Task: estimate the r2SCAN meta-GGA result for the (100) surface of Pd5Au7 (space group C2/m) (12.8 Å film).
Answer: density of states within about 0.2 eV of the Fermi energy 0.519 states/eV per atom